First-principles data

amorphous InGaZnO<sub>4</sub> quenched at 270 K/ps, O atom (neighbours Zn at 1.90 Å (which has 5 O), Zn at 1.95 Å (4 O), Ga at 2.03 Å (6 O), In at 2.14 Å (6 O); 2.55 Å from the defect) at interstitial H (charge -1; as H on metal; nearest metals In at 1.8 Å, Zn at 2.0 Å, Zn at 2.5 Å, Ga at 3.2 Å and Zn at 3.2 Å)
functional: r²SCAN
remark: not checked against measurements; a learned potential made the glass; usually not the lowest form at this charge; includes a lasting rearrangement of the glass; without the cell's charged background, about 0.2 eV higher per unit of positive charge; with the core hole its sign may differ
initial-state O 1s core-level shift (CLS) from the mean O binding energy in the defect-free film: -0.81 eV
defect-induced initial-state shift in the O 1s binding energy of the same atom: -0.94 eV